Computed values

Formula	Space group	Theory	*CH3 adsorption energy ΔE from RPBE [eV]
(1 0 0)-oriented Ir2PbSn3Ge2 surface	P2_1, no. 4	RPBE	1.03